Relaxed structures from a DFT study of atomic Cl adsorbed on Co/Si-terminated CoSi(100) precovered with 1.9 (Cp) per nm²

They can include metastable forms and reference structures, such as a clean host or a free molecule. Learned potentials proposed many of the starting structures, and made any amorphous part.

A slab (C15ClCo64H15Si64), relaxed in rev-vdW-DF2 with the first 64 atoms held:
159
Lattice="12.4992 0 0 0 12.4992 0 0 0 22.5" pbc="T T F"
Co 0 2.219 6
Co 6.25 2.219 6
Co 3.125 5.344 6
Co 9.374 5.344 6
Co 0 8.469 6
Co 6.25 8.469 6
Co 3.125 11.594 6
Co 9.374 11.594 6
Si 0.983 0 6.055
Si 7.232 0 6.055
Si 4.107 3.125 6.055
Si 10.357 3.125 6.055
Si 0.983 6.25 6.055
Si 7.232 6.25 6.055
Si 4.107 9.374 6.055
Si 10.357 9.374 6.055
Si 4.687 0.58 6.874
Si 10.937 0.58 6.874
Co 2.468 1.562 6.929
Co 8.718 1.562 6.929
Si 1.562 3.704 6.874
Si 7.812 3.704 6.874
Co 5.593 4.687 6.929
Co 11.842 4.687 6.929
Si 4.687 6.829 6.874
Si 10.937 6.829 6.874
Co 2.468 7.812 6.929
Co 8.718 7.812 6.929
Si 1.562 9.954 6.874
Si 7.812 9.954 6.874
Co 5.593 10.937 6.929
Co 11.842 10.937 6.929
Co 4.687 2.468 8.21
Co 10.937 2.468 8.21
Co 1.562 5.593 8.21
Co 7.812 5.593 8.21
Co 4.687 8.718 8.21
Co 10.937 8.718 8.21
Co 1.562 11.842 8.21
Co 7.812 11.842 8.21
Si 0.58 1.562 8.264
Si 6.829 1.562 8.264
Si 3.704 4.687 8.264
Si 9.954 4.687 8.264
Si 0.58 7.812 8.264
Si 6.829 7.812 8.264
Si 3.704 10.937 8.264
Si 9.954 10.937 8.264
Co 5.344 0 9.139
Co 11.594 0 9.139
Si 3.125 0.983 9.084
Si 9.374 0.983 9.084
Co 2.219 3.125 9.139
Co 8.469 3.125 9.139
Si 0 4.107 9.084
Si 6.25 4.107 9.084
Co 5.344 6.25 9.139
Co 11.594 6.25 9.139
Si 3.125 7.232 9.084
Si 9.374 7.232 9.084
Co 2.219 9.374 9.139
Co 8.469 9.374 9.139
Si 0 10.357 9.084
Si 6.25 10.357 9.084
Co 0.014 2.226 10.422
Co 6.259 2.21 10.419
Co 3.14 5.345 10.428
Co 9.389 5.345 10.419
Co 0.014 8.475 10.419
Co 6.267 8.478 10.416
Co 3.144 11.593 10.422
Co 9.396 11.601 10.419
Si 0.986 0.001 10.484
Si 7.234 0.007 10.489
Si 4.104 3.108 10.493
Si 10.357 3.116 10.493
Si 7.234 6.249 10.491
Si 0.987 6.252 10.488
Si 4.11 9.372 10.488
Si 10.361 9.371 10.487
Si 4.699 0.547 11.346
Si 10.954 0.556 11.349
Co 2.471 1.526 11.32
Co 8.723 1.532 11.323
Si 1.572 3.703 11.29
Si 7.808 3.698 11.281
Co 5.608 4.653 11.3
Co 11.851 4.68 11.336
Si 4.708 6.812 11.294
Si 10.948 6.802 11.339
Co 2.49 7.775 11.331
Co 8.728 7.775 11.315
Si 1.586 9.929 11.317
Si 7.828 9.951 11.281
Co 5.606 10.93 11.338
Co 11.855 10.932 11.338
Co 4.698 2.44 12.59
Co 10.948 2.45 12.59
Co 1.621 5.633 12.61
Co 7.866 5.621 12.603
Co 4.732 8.716 12.586
Co 10.952 8.701 12.579
Co 1.608 11.862 12.587
Co 7.875 11.873 12.593
Si 9.979 4.677 12.823
Si 0.565 7.77 12.795
Si 3.706 10.907 12.814
Si 9.991 10.939 12.829
Si 0.584 1.518 12.862
Si 6.827 1.518 12.861
Si 3.745 4.662 12.869
Si 6.863 7.8 12.851
Co 8.436 3.107 13.349
Co 8.477 9.348 13.345
Co 2.203 3.094 13.354
Si 0.105 4.014 13.445
Si 6.333 4.042 13.438
Co 5.362 6.184 13.391
Co 2.208 9.282 13.442
Si 6.381 10.269 13.442
Si 3.268 7.156 13.518
Si 0.108 10.257 13.45
Si 3.154 0.948 13.581
Si 9.412 0.973 13.586
Co 11.643 6.107 13.551
Si 9.427 7.2 13.578
Co 5.385 12.331 13.557
Co 11.654 12.347 13.561
C 4.401 12.173 15.445
C 10.68 12.185 15.438
C 10.69 5.965 15.456
Cl 2.643 8.139 15.507
C 3.322 0.709 15.57
C 9.588 0.706 15.575
H 10.549 4.898 15.622
C 9.558 6.94 15.576
H 4.199 11.115 15.613
H 10.497 11.125 15.61
C 5.64 0.324 15.679
C 11.914 0.347 15.672
C 11.893 6.679 15.683
H 0.369 6.234 15.873
H 0.349 12.334 15.898
H 6.57 12.304 15.904
H 2.359 0.422 16.005
H 8.628 0.405 16.008
H 8.588 6.61 15.964
C 5.363 1.696 16.067
C 11.62 1.711 16.082
C 4.013 1.912 16.056
C 10.267 1.907 16.081
C 11.545 8.034 16.063
C 10.182 8.172 16.065
H 6.126 2.437 16.304
H 12.375 2.456 16.334
H 9.751 2.84 16.309
H 3.516 2.863 16.253
H 12.275 8.808 16.302
H 9.624 9.084 16.284

A slab (C15ClCo64H15Si64), relaxed in rev-vdW-DF2 with the first 64 atoms held:
159
Lattice="12.4992 0 0 0 12.4992 0 0 0 22.5" pbc="T T F"
Co 0 2.219 6
Co 6.25 2.219 6
Co 3.125 5.344 6
Co 9.374 5.344 6
Co 0 8.469 6
Co 6.25 8.469 6
Co 3.125 11.594 6
Co 9.374 11.594 6
Si 0.983 0 6.055
Si 7.232 0 6.055
Si 4.107 3.125 6.055
Si 10.357 3.125 6.055
Si 0.983 6.25 6.055
Si 7.232 6.25 6.055
Si 4.107 9.374 6.055
Si 10.357 9.374 6.055
Si 4.687 0.58 6.874
Si 10.937 0.58 6.874
Co 2.468 1.562 6.929
Co 8.718 1.562 6.929
Si 1.562 3.704 6.874
Si 7.812 3.704 6.874
Co 5.593 4.687 6.929
Co 11.842 4.687 6.929
Si 4.687 6.829 6.874
Si 10.937 6.829 6.874
Co 2.468 7.812 6.929
Co 8.718 7.812 6.929
Si 1.562 9.954 6.874
Si 7.812 9.954 6.874
Co 5.593 10.937 6.929
Co 11.842 10.937 6.929
Co 4.687 2.468 8.21
Co 10.937 2.468 8.21
Co 1.562 5.593 8.21
Co 7.812 5.593 8.21
Co 4.687 8.718 8.21
Co 10.937 8.718 8.21
Co 1.562 11.842 8.21
Co 7.812 11.842 8.21
Si 0.58 1.562 8.264
Si 6.829 1.562 8.264
Si 3.704 4.687 8.264
Si 9.954 4.687 8.264
Si 0.58 7.812 8.264
Si 6.829 7.812 8.264
Si 3.704 10.937 8.264
Si 9.954 10.937 8.264
Co 5.344 0 9.139
Co 11.594 0 9.139
Si 3.125 0.983 9.084
Si 9.374 0.983 9.084
Co 2.219 3.125 9.139
Co 8.469 3.125 9.139
Si 0 4.107 9.084
Si 6.25 4.107 9.084
Co 5.344 6.25 9.139
Co 11.594 6.25 9.139
Si 3.125 7.232 9.084
Si 9.374 7.232 9.084
Co 2.219 9.374 9.139
Co 8.469 9.374 9.139
Si 0 10.357 9.084
Si 6.25 10.357 9.084
Co 0.01 2.217 10.421
Co 6.264 2.219 10.416
Co 3.141 5.341 10.42
Co 9.387 5.355 10.421
Co 0.014 8.475 10.425
Co 6.263 8.476 10.421
Co 3.138 11.595 10.416
Co 9.398 11.598 10.417
Si 7.235 0.009 10.472
Si 4.108 3.114 10.491
Si 10.355 3.112 10.491
Si 0.981 6.255 10.487
Si 7.239 6.252 10.499
Si 4.114 9.374 10.497
Si 10.361 9.362 10.494
Si 0.98 12.496 10.491
Si 10.949 0.545 11.35
Si 4.701 0.555 11.338
Co 2.473 1.517 11.321
Co 8.719 1.538 11.313
Si 1.574 3.692 11.278
Si 7.811 3.711 11.286
Co 5.609 4.665 11.304
Co 11.845 4.666 11.326
Si 4.694 6.825 11.305
Co 2.495 7.779 11.301
Co 8.733 7.791 11.337
Si 1.576 9.931 11.298
Si 7.825 9.942 11.305
Co 5.593 10.937 11.324
Co 11.853 10.917 11.35
Si 10.954 6.794 11.36
Co 10.941 2.435 12.588
Co 4.705 2.45 12.585
Co 1.621 5.614 12.584
Co 7.875 5.633 12.629
Co 10.958 8.686 12.602
Co 4.762 8.754 12.629
Co 1.615 11.84 12.596
Co 7.852 11.867 12.554
Si 9.98 4.68 12.83
Si 6.867 7.784 12.802
Si 3.728 10.933 12.829
Si 9.96 10.914 12.814
Si 0.577 1.498 12.854
Si 6.836 1.527 12.855
Si 3.744 4.664 12.854
Si 0.595 7.76 12.87
Co 2.207 3.083 13.341
Co 8.438 3.107 13.35
Si 0.112 3.979 13.419
Si 6.336 4.058 13.444
Co 5.338 6.2 13.406
Co 2.226 9.301 13.389
Co 8.472 9.312 13.432
Co 11.681 6.063 13.544
Si 3.23 7.195 13.459
Si 0.116 10.234 13.465
Si 6.368 10.312 13.496
Co 5.397 12.363 13.545
Si 3.17 0.947 13.578
Si 9.389 0.95 13.578
Co 11.642 12.324 13.557
Si 9.454 7.21 13.669
C 10.794 5.848 15.446
C 4.432 12.199 15.438
C 10.656 12.163 15.437
Cl 7.447 9.666 15.522
C 3.336 0.718 15.568
C 9.561 0.678 15.568
H 10.609 4.785 15.601
C 9.711 6.872 15.639
H 4.256 11.139 15.623
H 10.471 11.101 15.602
C 11.885 0.332 15.676
C 5.664 0.369 15.659
C 12.039 6.495 15.662
H 0.49 5.987 15.827
H 0.326 12.326 15.898
H 6.597 12.354 15.886
H 2.379 0.419 16.01
H 8.601 0.367 15.993
C 5.367 1.736 16.049
C 4.014 1.931 16.049
C 11.585 1.695 16.077
C 10.23 1.884 16.072
H 8.753 6.575 16.081
C 11.767 7.848 16.112
C 10.416 8.053 16.155
H 12.336 2.444 16.331
H 6.119 2.49 16.282
H 9.707 2.814 16.3
H 3.504 2.874 16.25
H 0.036 8.579 16.364
H 9.914 8.98 16.427

A slab (C15ClCo64H15Si64), relaxed in rev-vdW-DF2 with the first 64 atoms held:
159
Lattice="12.4992 0 0 0 12.4992 0 0 0 22.5" pbc="T T F"
Co 0 2.219 6
Co 6.25 2.219 6
Co 3.125 5.344 6
Co 9.374 5.344 6
Co 0 8.469 6
Co 6.25 8.469 6
Co 3.125 11.594 6
Co 9.374 11.594 6
Si 0.983 0 6.055
Si 7.232 0 6.055
Si 4.107 3.125 6.055
Si 10.357 3.125 6.055
Si 0.983 6.25 6.055
Si 7.232 6.25 6.055
Si 4.107 9.374 6.055
Si 10.357 9.374 6.055
Si 4.687 0.58 6.874
Si 10.937 0.58 6.874
Co 2.468 1.562 6.929
Co 8.718 1.562 6.929
Si 1.562 3.704 6.874
Si 7.812 3.704 6.874
Co 5.593 4.687 6.929
Co 11.842 4.687 6.929
Si 4.687 6.829 6.874
Si 10.937 6.829 6.874
Co 2.468 7.812 6.929
Co 8.718 7.812 6.929
Si 1.562 9.954 6.874
Si 7.812 9.954 6.874
Co 5.593 10.937 6.929
Co 11.842 10.937 6.929
Co 4.687 2.468 8.21
Co 10.937 2.468 8.21
Co 1.562 5.593 8.21
Co 7.812 5.593 8.21
Co 4.687 8.718 8.21
Co 10.937 8.718 8.21
Co 1.562 11.842 8.21
Co 7.812 11.842 8.21
Si 0.58 1.562 8.264
Si 6.829 1.562 8.264
Si 3.704 4.687 8.264
Si 9.954 4.687 8.264
Si 0.58 7.812 8.264
Si 6.829 7.812 8.264
Si 3.704 10.937 8.264
Si 9.954 10.937 8.264
Co 5.344 0 9.139
Co 11.594 0 9.139
Si 3.125 0.983 9.084
Si 9.374 0.983 9.084
Co 2.219 3.125 9.139
Co 8.469 3.125 9.139
Si 0 4.107 9.084
Si 6.25 4.107 9.084
Co 5.344 6.25 9.139
Co 11.594 6.25 9.139
Si 3.125 7.232 9.084
Si 9.374 7.232 9.084
Co 2.219 9.374 9.139
Co 8.469 9.374 9.139
Si 0 10.357 9.084
Si 6.25 10.357 9.084
Co 0.013 2.225 10.422
Co 6.259 2.209 10.417
Co 9.389 5.345 10.419
Co 3.138 5.353 10.425
Co 0.02 8.474 10.422
Co 6.268 8.477 10.421
Co 3.144 11.591 10.422
Co 9.395 11.598 10.419
Si 0.986 0.004 10.475
Si 7.235 0.006 10.49
Si 4.104 3.111 10.49
Si 10.356 3.115 10.494
Si 7.235 6.25 10.493
Si 0.985 6.258 10.49
Si 4.116 9.374 10.485
Si 10.363 9.364 10.489
Si 4.699 0.547 11.341
Si 10.953 0.554 11.347
Co 2.469 1.526 11.317
Co 8.723 1.531 11.324
Si 1.57 3.699 11.289
Si 7.806 3.697 11.281
Co 5.603 4.657 11.297
Co 11.847 4.677 11.338
Si 4.705 6.819 11.3
Si 10.953 6.8 11.342
Co 2.482 7.806 11.336
Co 8.735 7.775 11.319
Si 1.588 9.928 11.322
Si 7.831 9.951 11.285
Co 5.609 10.928 11.339
Co 11.85 10.931 11.328
Co 4.695 2.44 12.582
Co 10.947 2.442 12.593
Co 1.608 5.619 12.603
Co 7.861 5.619 12.603
Co 4.743 8.729 12.595
Co 10.969 8.696 12.589
Co 1.601 11.845 12.569
Co 7.873 11.875 12.597
Si 9.974 4.672 12.82
Si 0.589 7.756 12.843
Si 3.7 10.9 12.799
Si 9.988 10.941 12.825
Si 0.583 1.513 12.863
Si 6.823 1.519 12.858
Si 3.744 4.654 12.857
Si 6.868 7.795 12.853
Co 2.201 3.087 13.353
Co 8.43 3.106 13.35
Si 0.101 4.006 13.448
Si 6.325 4.044 13.44
Co 5.349 6.187 13.399
Co 8.48 9.348 13.351
Si 0.094 10.253 13.428
Si 6.386 10.275 13.45
Si 3.245 7.155 13.457
Co 2.227 9.239 13.544
Co 5.375 12.335 13.548
Si 3.153 0.936 13.576
Si 9.409 0.973 13.593
Co 11.64 6.106 13.553
Si 9.426 7.195 13.579
Co 11.665 12.332 13.565
C 10.68 12.162 15.432
C 10.704 5.972 15.464
C 4.415 12.224 15.455
C 3.321 0.743 15.568
C 9.6 0.696 15.575
H 10.593 4.902 15.635
C 9.544 6.915 15.573
H 10.484 11.103 15.6
H 4.21 11.167 15.628
C 11.924 0.304 15.675
C 5.641 0.396 15.68
C 11.883 6.723 15.703
Cl 2.254 9.482 15.751
H 0.372 6.307 15.892
H 8.578 6.558 15.948
H 0.348 12.27 15.905
H 6.583 12.393 15.895
H 2.365 0.437 16.006
H 8.642 0.404 16.018
C 3.992 1.963 16.036
C 11.647 1.67 16.088
C 5.346 1.768 16.051
C 10.297 1.886 16.085
C 11.495 8.068 16.076
C 10.127 8.165 16.065
H 3.48 2.906 16.234
H 12.41 2.404 16.35
H 6.097 2.521 16.291
H 9.793 2.825 16.319
H 12.206 8.855 16.325
H 9.54 9.059 16.284
